Calculated properties

According to r2SCAN, Hf5 In8 Y1 (space group Cmmm) (two dopants in close proximity) has an a-axis length of 14.37 Å, a unit-cell edge length b of 14.72 Å, a unit-cell parameter c of 6.279 Å and a shortest Y–Y distance of 3.139 Å.
At the r²SCAN+D3(BJ) level, Ga2 In2 Se3 Te1 (space group Cm) shows an a-axis length of 16.77 Å, a unit-cell edge length b of 3.977 Å and a unit-cell parameter c of 6.902 Å.
According to PBEsol, Hg2 S4 Si1 (space group I-4) has an a-axis length of 5.392 Å and a unit-cell parameter c of 10.81 Å.
According to r2SCAN, Ge6 Ta1 Ti2 (space group C222) has an a-axis length of 4.931 Å, a unit-cell edge length b of 8.519 Å, a unit-cell parameter c of 6.780 Å, a crystal density of 8.308 g/cm3, a mean distance to the closest neighbouring atom of 2.658 Å and a mean nearest-neighbour (NN) distance of germanium for a coordination number of 10 of 2.773 Å.
At the PBEsol level, a (10-11) film of V7Co6 (about 8 Å thick) shows an a-axis length of 4.656 Å, a unit-cell edge length b of 16.17 Å, a mean distance to the closest neighbouring atom of 2.349 Å and a thickness d from the bottommost to the topmost atom of 7.215 Å.
At the r2SCAN level, Pb5SnS6 (space group C2/m) shows an a-axis length of 7.287 Å, a unit-cell edge length b of 12.62 Å, a unit-cell parameter c of 7.286 Å, a crystal density of 7.082 g/cm3, a mean distance to the closest neighbouring atom of 2.949 Å and an interaxial angle β in the conventional cell of 109.5 °.
According to r²SCAN+rVV10, Sb substituting for Pt (next to 3 S and 3 Se) in Pt2SSe3 (space group P3m1) (1 in 8) has an a-axis length of 3.698 Å, a unit-cell parameter c of 10.75 Å, an avg. dopant–NN distance (6 neighbors) of 2.653 Å and a volumetric strain based on volume per atom of 2.784 %.
At the r²SCAN+D3(BJ) level, Hf1 Pt3 S3 Se5 (space group Cm) shows an a-axis length of 23.45 Å, a unit-cell edge length b of 3.654 Å and a unit-cell parameter c of 6.206 Å.
At the r²SCAN+D3(BJ) level, nitrogen at the oxygen position (N_O) (site 1 of 3) in O7 V3 (space group Pmmn) (1 of 28 replaced) shows an a-axis length of 5.379 Å, a unit-cell edge length b of 10.55 Å, a unit-cell parameter c of 4.270 Å, a mean nearest-neighbor distance dNN of the dopant site of 1.559 Å and a volumetric strain based on volume per atom of -0.097 %.
According to r2SCAN, C4 Hf8 N1 (space group R-3m) has an a-axis length of 6.534 Å and a unit-cell parameter c of 15.81 Å.
At the PBEsol level, Ga9 Sc1 Y2 (space group P4/mmm) shows an a-axis length of 4.154 Å and a unit-cell parameter c of 12.50 Å.
At the HSE06+D3 level, P1 S4 Sc1 (space group P-1) shows an a-axis length of 6.204 Å, a unit-cell edge length b of 6.468 Å, a unit-cell parameter c of 6.821 Å, a crystal density of 2.512 g/cm3, a mean distance to the closest neighbouring atom of 2.110 Å and a mean nearest-neighbour (NN) distance of phosphorus for a coordination number of 4 of 2.031 Å.
According to PBEsol, Cu1 Pd7 (space group Fm-3m) has an a-axis length of 7.690 Å.
At the r2SCAN level, Al3 N7 Sc4 (space group Cm) shows an a-axis length of 10.12 Å, a unit-cell edge length b of 3.056 Å and a unit-cell parameter c of 9.200 Å.
According to r2SCAN, C5 Si4 Ti1 (space group Cm) has an a-axis length of 10.40 Å, a unit-cell edge length b of 3.117 Å and a unit-cell parameter c of 7.706 Å.
At the r2SCAN level, Au2 P1 Sr1 (space group I-4m2) shows an a-axis length of 4.378 Å and a unit-cell parameter c of 9.618 Å.
According to HSE06, Ag1 S1 Sb1 (space group Pnma) has an a-axis length of 12.54 Å, a unit-cell edge length b of 4.238 Å, a unit-cell parameter c of 6.199 Å, a crystal density of 5.274 g/cm3, a mean distance to the closest neighbouring atom of 2.466 Å and a minimum interatomic distance of 2.415 Å.
At the r2SCAN level, arsenic at the sulfur position (As_S) in Ag2 Ge1 Hg1 S1 Te3 (space group Cm) (1 of 4 replaced) shows an a-axis length of 8.797 Å, a unit-cell edge length b of 8.792 Å, a unit-cell parameter c of 7.538 Å, an avg. dopant–NN distance (3 neighbors) of 2.490 Å and a volumetric strain based on volume per atom of 0.265 %.
According to r2SCAN, As1 C2 Sn1 Zr4 (space group Amm2) has an a-axis length of 13.59 Å, a unit-cell edge length b of 3.431 Å, a unit-cell parameter c of 5.943 Å, a crystal density of 6.981 g/cm3, a mean distance to the closest neighbouring atom of 2.485 Å and a mean nearest-neighbour (NN) distance of arsenic for a coordination number of 12 of 3.088 Å.
At the PBEsol level, Au3 Ni8 Sc1 (space group R3m) shows an a-axis length of 4.750 Å and a unit-cell parameter c of 23.15 Å.
At the r2SCAN level, Mg substituting for Ti (13-fold site) in Ti3FeIr2 (space group P4/mmm) (16.7% Mg) shows an a-axis length of 2.978 Å, a unit-cell parameter c of 9.556 Å, an avg. dopant–NN distance (13 neighbors) of 2.769 Å and a volumetric strain based on volume per atom of -0.341 %.
According to PBEsol, zinc at the indium position (Zn_In) (6-fold site) in Ca1 In4 Mg6 (space group P-6m2) (1 of 12 replaced) has an a-axis length of 8.284 Å, a unit-cell parameter c of 4.544 Å, an avg. dopant–NN distance (6 neighbors) of 2.797 Å and a volumetric strain based on volume per atom of -1.619 %.
At the r2SCAN level, Pb5 S1 Se4 (space group I4/m) shows an a-axis length of 9.707 Å, a unit-cell parameter c of 6.140 Å, a crystal density of 7.945 g/cm3, a mean distance to the closest neighbouring atom of 3.035 Å and a minimum interatomic distance of 3.004 Å.
At the r2SCAN level, Hf1 Si8 Ti1 Zr2 (space group Amm2) shows an a-axis length of 7.271 Å, a unit-cell edge length b of 3.641 Å and a unit-cell parameter c of 14.50 Å.